| crystal | space group | theory | C44 [GPa] | Hill-averaged Poisson ratio | longitudinal acoustic velocity (polycrystalline average) [km s⁻¹] | transverse acoustic velocity v$_{T}$ in polycrystalline form [km s⁻¹] | θ$_{D}$^el [K] |
|---|---|---|---|---|---|---|---|
| Ba$_{4}$Sn$_{3}$O$_{10}$ | I4/mmm | rigid-ion Morse (force field) | 48.55 | 0.281 | 5.532 | 3.053 | 410.6 |